Computed values

SrCu3Mn4O12 (#204), at 600 kelvin by r²SCAN+U → cubic-to-harmonic force ratio in percent at classical thermal displacements 21, % of heat-carrying phonon scattering from 4ph processes 6, percentage contribution of tunneling to thermal conductivity 10
monoclinic strontium chromate, at 300 kelvin by r2SCAN → cubic-to-harmonic force ratio in percent at classical thermal displacements 14, % of heat-carrying phonon scattering from 4ph processes 21, percentage contribution of tunneling to thermal conductivity 28